Simulation summary

Mo1 S2 Te2 Zr1 (space group P3m1, trigonal) by rev-vdW-DF2 → calculated E_gap 0.00 eV
MoPt (space group Pmma) by HSEsol → calculated E_gap 0.00 eV
Ir1 Pd1 Sr1 (space group Imma, orthorhombic), using the SrIrNi cell parameters by GGA-PBEsol → calculated E_gap 0.00 eV
Ag2 Au5 Mn1 (space group I4/mmm, tetragonal) by PBEsol+DMFT → calculated E_gap 0.00 eV
Bi2 O6 Ru1 Ti1 (space group R-3m, rhombohedral), under 4.5 GPa pressure by r²SCAN (remark: doubtful: the gap is so narrow that the bands may be crossed or inverted) → calculated E_gap 0.05 eV
Al2 Cu3 Ni1 (space group Pmmm, orthorhombic) by HSEsol → calculated E_gap 0.00 eV
Hf1 N8 Ti6 Zr1 (space group Fmmm, orthorhombic) by HSE06 → calculated E_gap 0.00 eV
Se8 Ta1 W3 (space group P-6m2, hexagonal), (0001) in-plane biaxial strain of -1.6% by LDA → calculated E_gap 0.00 eV
As1 In1 Rb1 (space group C2/m, monoclinic) by TM → calculated E_gap 0.53 eV
Mo3 Nb1 Se7 Te1 (space group P3m1, trigonal), (0001) in-plane biaxial strain of -2% by HSE06+D3(BJ) → calculated E_gap 0.00 eV
Rb2MgBr2Cl2 (space group I4/mmm), on the lattice of Cs2MgBr2Cl2 by HSE06 → calculated E_gap 5.24 eV
As3 Cd2 P1 Si2 (space group P1, triclinic) by HSE06 → calculated E_gap 1.75 eV